According to ωB97X-D3(BJ), the reactant complex of the gas-phase protolysis MoCl2F2 + HF → MoClF3 + HCl (triplet) has a H-Cl internuclear distance for the bond formed in going from reactants to products of 2.48 Å and a H-Cl MBO (bond formed on reaction) of 0.04.

According to ωB97X-V, the reactant complex of the gas-phase protolysis ReCl5 + CH3CH(CH3)OH → Re(CH3CH(CH3)O)Cl4 + HCl (triplet) has a H-Cl internuclear distance for the bond formed in going from reactants to products of 2.56 Å and a H-Cl MBO (bond formed on reaction) of 0.03.

According to ωB97X-D3(BJ), the transition state for the gas-phase protolysis reaction InCl3 + PH3 → In(PH2)Cl2 + HCl (on the singlet surface) has a length of the forming H–Cl bond of 1.53 Å and a Mayer bond order of the developing hydrogen–chlorine bond of 0.51.